{"compound": "1L-PtTe2 contacted by ZrSiS", "method": "r2SCAN+rVV10", "work per unit area to rigidly separate the interface [J/m^2]": 0.332, "interfacial spacing [angstrom]": 3.19, "work function Φ of the contact [eV]": 4.79, "change in vacuum level upon adsorption of the 2D material [eV]": -0.00310}
{"compound": "1L-ZrNCl contacted by Ir(111)", "method": "r2SCAN+rVV10", "work per unit area to rigidly separate the interface [J/m^2]": 0.379, "interfacial spacing [angstrom]": 3.35, "work function Φ of the contact [eV]": 5.63, "change in vacuum level upon adsorption of the 2D material [eV]": -0.582}
{"compound": "1L-BiOI contacted by Ag(111)", "method": "r2SCAN+rVV10", "work per unit area to rigidly separate the interface [J/m^2]": 0.459, "interfacial spacing [angstrom]": 2.99, "work function Φ of the contact [eV]": 4.45, "change in vacuum level upon adsorption of the 2D material [eV]": -0.252}
{"compound": "monolayer Bi2Te3 on RuO2(110)", "method": "r2SCAN+rVV10", "work per unit area to rigidly separate the interface [J/m^2]": 0.539, "interfacial spacing [angstrom]": 2.02, "work function Φ of the contact [eV]": 5.50, "change in vacuum level upon adsorption of the 2D material [eV]": -0.781}